r2SCAN on r2SCAN+rVV10 geometries predicts that a Sn atom (in C8H21N2Sn; bonded to 2 N and C, and to O of the surface) of the adsorbed product of the step O-H* + Sn(tBu)(NMe2)3 → O-Sn(tBu)(NMe2)2* + HNMe2 on silanol-terminated SiO$_2$ (α-cristobalite, (101) face) with 4.9 single ≡Si–OH sites per nm² (adsorbed at a surface density of 0.61 × 10¹⁴ per cm²) (remark: the product may have lower forms) has a ground-state q$_{Bader}$(Sn) of 1.93 e, a QTAIM charge of Sn in the presence of the core hole, including the hole's charge of 2.12 e and an adsorbate's uptake of Bader electrons in response to core ionisation (overstates the charge transfer) of 0.17. DFT-r2SCAN predicts that Sn on C's site in HfC (Fm-3m) has a net Bader charge of tin of -0.80 e, an atomic magnetic moment of tin of 0 μ_B, a relaxation volume of 19.9 Å^3, a closest Sn-Hf contact of 2.58 Å and a closest Sn-C contact of 3.31 Å. DFT-r2SCAN predicts that a Sn-for-Hf substitution next to an Y-for-Hf substitution (Sn$_{Hf}$–Y$_{Hf}$) in monoclinic hafnium oxide (P2$_1$/c, #14) (charge -1, atom: Sn with 7 O at 1.99 to 2.56 Å, part of the defect) has a Sn Bader charge q (ground state) of 2.55 e. DFT-r2SCAN predicts that an Y-for-Sn substitution next to an Y-for-Sn substitution (Y$_{Sn}$–Y$_{Sn}$) in alpha-tin monoxide (charge state +2) has a Bader charge of one Sn atom 3.5 Å from the defect center of 1.31 e, a Bader charge of one O atom 3.5 Å from the defect center of -1.35 e, a Bader charge of one Sn atom 3.9 Å from the defect center of 1.26 e, an average partial charge from Bader analysis of 3 oxygen atoms 4.2 Å away from the defect center of -1.35 e, a Bader charge of one O atom 4.3 Å from the defect center of -1.31 e and a Bader charge of one Sn atom 4.7 Å from the defect center of 1.26 e.